Within HSE06, VMo2 (#12) (remark: doubtful: it includes the strain energy of another functional's geometry) is found to have a ΔHf of -0.13 eV per atom.

Sr2Ni3Pd3Sn (#1) was studied in BLYP, where its ΔHf equals -0.35 eV per atom.